First-principles data

HSE06 + transition-state theory with r2SCAN prefactors predicts that hydrogen interstitial (H_i) in amorphous Ga2O3 (mean over samples) (remark: a learned potential made the glass; the activation energy is too high, to judge by measurements) has a log10 of the defect's diffusivity in cm²/s (charge +1, at 100 °C) of -18.2, a log10 of the defect's diffusivity in cm²/s (charge +1, at 200 °C) of -14.7, a log10 of the defect's diffusivity in cm²/s (charge +1, at 300 °C) of -12.4 and a log10 of the defect's diffusivity in cm²/s (charge +1, at 400 °C) of -10.8. DD-PBE0 + transition-state theory with r2SCAN prefactors predicts that H_i in a-In-Ga-Zn-O (In:Ga:Zn = 2:2:1) (168-atom sample no. 8) (remark: a learned potential made the glass; the activation energy is too high, to judge by measurements) has a log10 of the defect's diffusivity in cm²/s (charge +1, at 100 °C) of -15.3, a log10 of the defect's diffusivity in cm²/s (charge +1, at 200 °C) of -12.4, a log10 of the defect's diffusivity in cm²/s (charge +1, at 300 °C) of -10.5 and a log10 of the defect's diffusivity in cm²/s (charge +1, at 400 °C) of -9.2. HISS + transition-state theory with r2SCAN prefactors predicts that an O vacancy in amorphous Ga-Zn oxide (Ga:Zn = 2:1) (168-atom sample no. 6) (remark: a learned potential made the glass; not checked against measurements) has a log10 of the defect's diffusivity in cm²/s (charge +2, at 100 °C) of -19.9 and a log10 of the defect's diffusivity in cm²/s (charge +2, at 200 °C) of -15.9. HSE06 (relaxed in HSE06) + transition-state theory with r2SCAN prefactors predicts that H interstitial in amorphous InGaZnO4 (cooling rate 3 K/ps) (168-atom sample no. 1) (remark: a learned potential made the glass; the activation energy is too high, to judge by measurements; corrected for the glass's own relaxation) has a log10 of the defect's diffusivity in cm²/s (charge +1, at 100 °C) of -18.4, a log10 of the defect's diffusivity in cm²/s (charge +1, at 200 °C) of -14.6 and a log10 of the defect's diffusivity in cm²/s (charge +1, at 300 °C) of -12.2. DD-PBE0 + transition-state theory with r2SCAN prefactors gives interstitial H in amorphous In-Ga-Zn oxide (In:Ga:Zn = 1:2:1) (171-atom sample no. 5) (remark: a learned potential made the glass; the activation energy is too high, to judge by measurements; the highest saddle's energy is only estimated) a log10 of the defect's diffusivity in cm²/s (at 100 °C, Fermi level at the conduction band minimum, with trapping at charge -1) of -26.4, a log10 of the defect's diffusivity in cm²/s (at 200 °C, Fermi level at the conduction band minimum, with trapping at charge -1) of -20.9, a log10 of the defect's diffusivity in cm²/s (at 300 °C, Fermi level at the conduction band minimum, with trapping at charge -1) of -17.3 and a log10 of the defect's diffusivity in cm²/s (at 400 °C, Fermi level at the conduction band minimum, with trapping at charge -1) of -14.8. r2SCAN + transition-state theory gives H_i in a-In-Ga-Zn-O (In:Ga:Zn = 3:2:1) (174-atom sample no. 1) (remark: a learned potential made the glass; the activation energy is too high, to judge by measurements) a log10 of the defect's diffusivity in cm²/s (charge +1, at 100 °C) of -15.5, a log10 of the defect's diffusivity in cm²/s (charge +1, at 200 °C) of -12.6, a log10 of the defect's diffusivity in cm²/s (charge +1, at 300 °C) of -10.7 and a log10 of the defect's diffusivity in cm²/s (charge +1, at 400 °C) of -9.4. r2SCAN + transition-state theory gives H at an interstitial site in amorphous In-Si oxide (In:Si = 14:1 at. ratio) (mean over samples) (remark: a learned potential made the glass; the activation energy is too high, to judge by measurements on In-Ga-Zn oxides) a log10 of the defect's diffusivity in cm²/s (at 100 °C, Fermi level at the conduction band minimum, with trapping at charge -1) of -18.1, a log10 of the defect's diffusivity in cm²/s (at 200 °C, Fermi level at the conduction band minimum, with trapping at charge -1) of -14.6, a log10 of the defect's diffusivity in cm²/s (at 300 °C, Fermi level at the conduction band minimum, with trapping at charge -1) of -12.4 and a log10 of the defect's diffusivity in cm²/s (at 400 °C, Fermi level at the conduction band minimum, with trapping at charge -1) of -10.8. HSE06 (relaxed in HSE06) + transition-state theory with r2SCAN prefactors gives H_i in a-In-Ga-Zn-O (In:Ga:Zn = 2:1:1) (mean over samples) (remark: a learned potential made the glass; the activation energy is too high, to judge by measurements) a log10 of the defect's diffusivity in cm²/s (at 100 °C, Fermi level at the conduction band minimum, with trapping at charge -1) of -18.2. HISS + transition-state theory with r2SCAN prefactors gives O vacancy in amorphous In–Zn–O with a cation ratio In:Zn of 1:1 (162-atom sample no. 7) (remark: a learned potential made the glass; not checked against measurements; corrected for the glass's own relaxation) a log10 of the defect's diffusivity in cm²/s (charge +2, at 100 °C) of -22.8 and a log10 of the defect's diffusivity in cm²/s (charge +2, at 200 °C) of -18.3. r2SCAN + transition-state theory predicts that H_i in a-In-Ga-Zn-O (In:Ga:Zn = 10:1:1) (177-atom sample no. 6) (remark: a learned potential made the glass; the activation energy is too high, to judge by measurements) has a log10 of the defect's diffusivity in cm²/s (charge +1, at 100 °C) of -17.2 and a log10 of the defect's diffusivity in cm²/s (charge +1, at 200 °C) of -13.7. HISS + transition-state theory with r2SCAN prefactors predicts that an O vacancy in amorphous In-Ga-Zn oxide (In:Ga:Zn = 1:1:2) (162-atom sample no. 2) (remark: a learned potential made the glass; not checked against measurements) has a log10 of the defect's diffusivity in cm²/s (at 100 °C, Fermi level at the conduction band minimum, with trapping at charge 0) of -25.6 and a log10 of the defect's diffusivity in cm²/s (at 200 °C, Fermi level at the conduction band minimum, with trapping at charge 0) of -20.4. HSE06 (relaxed in HSE06) + transition-state theory with r2SCAN prefactors predicts that H at an interstitial site in amorphous Ga-Zn oxide (Ga:Zn = 1:2 at. ratio) (156-atom sample no. 5) (remark: a learned potential made the glass; the activation energy is too high, to judge by measurements) has a log10 of the defect's diffusivity in cm²/s (charge +1, at 100 °C) of -19.7, a log10 of the defect's diffusivity in cm²/s (charge +1, at 200 °C) of -15.9 and a log10 of the defect's diffusivity in cm²/s (charge +1, at 300 °C) of -13.4. r2SCAN + transition-state theory gives H at an interstitial site in amorphous In-W oxide (In:W = 5:1 at. ratio) (165-atom sample no. 6) (remark: a learned potential made the glass; the activation energy is too high, to judge by measurements on In-Ga-Zn oxides) a log10 of the defect's diffusivity in cm²/s (at 200 °C, Fermi level at the conduction band minimum, with trapping at charge -1) of -13.9 and a log10 of the defect's diffusivity in cm²/s (at 400 °C, Fermi level at the conduction band minimum, with trapping at charge -1) of -9.9. HSE06 + transition-state theory with r2SCAN prefactors predicts that H_i in a-In-Hf-Zn-O (In:Hf:Zn = 3:1:2) (145-atom sample no. 2) (remark: a learned potential made the glass; the activation energy is too high, to judge by measurements on In-Ga-Zn oxides) has a log10 of the defect's diffusivity in cm²/s (charge +1, at 100 °C) of -16.5, a log10 of the defect's diffusivity in cm²/s (charge +1, at 200 °C) of -13.1, a log10 of the defect's diffusivity in cm²/s (charge +1, at 300 °C) of -10.9 and a log10 of the defect's diffusivity in cm²/s (charge +1, at 400 °C) of -9.4. HISS + transition-state theory with r2SCAN prefactors predicts that interstitial H in amorphous In-Sn oxide (In:Sn = 9:1) (153-atom sample no. 2) (remark: a learned potential made the glass; the activation energy is too high, to judge by measurements on In-Ga-Zn oxides) has a log10 of the defect's diffusivity in cm²/s (charge +1, at 100 °C) of -16.0, a log10 of the defect's diffusivity in cm²/s (charge +1, at 200 °C) of -12.9, a log10 of the defect's diffusivity in cm²/s (charge +1, at 300 °C) of -11.0 and a log10 of the defect's diffusivity in cm²/s (charge +1, at 400 °C) of -9.6.